## Ni thermal ALD on the Ni(111) surface with Ni(acac)2 as the precursor and N₂O as the co-reactant, doses: 10 Pa for 2 s then 100 Pa for 10 s, with 5 s purges, acac: acetylacetonate
a mean-field microkinetic model on rev-vdW-DF2 (worse than guessing on published processes) results
remark: this model missed its lab check; may miss an oxide, with no Hubbard U; the model has no sink for the precursor's carbon, so any that stays limits growth; no growth of Ni, with solid C favoured; that may be false, as this functional puts deposition too far uphill
net Ni growth per cycle at 100 °C: 0.0058 atoms/nm²